crystal	case	functional	remark	result
Si(100)-(2×1), with one F on each dimer atom	etch step (*Si)2SiF2 → the surface without it + SiF2(g) (SiF2 leaving; once the site has reacted with 1 F2), 1.18 nm² cell	transition-state theory on rev-vdW-DF2//r2SCAN+rVV10	r2SCAN+rVV10 missed its lab check on barriers; the products lie above the transition state; the saddle may be that of another motion	log10(k/s⁻¹) for barrier crossing at 25 °C -24.2; log10(k/s⁻¹) for barrier crossing at 250 °C -7.2; log10(k/s⁻¹) for barrier crossing at 600 °C 1.9
amorphous SiO2 with an areal OH density of 4.1 groups/nm²	reaction O-H* + (O)2SiH(NMe2)* → (O)3SiH* + HNMe2 (later ligand exchange; following O-H* + SiH(NMe2)3 → O-SiH(NMe2)2* + HNMe2 and then O-H* + O-SiH(NMe2)2* → (O)2SiH(NMe2)* + HNMe2; the grafted Si is bonded to two O of the surface), 1.45 nm² cell	transition-state theory on HSE06-D3(BJ)//r2SCAN+rVV10	r2SCAN+rVV10 missed its lab check on barriers; may be largely strain; one patch of a glass that a learned potential made; the products lie above the transition state	log10(k/s⁻¹) at 100 °C 3.0; log10(k/s⁻¹) at 200 °C 4.9; log10(k/s⁻¹) at 300 °C 6.1; log10(k/s⁻¹) at 400 °C 6.9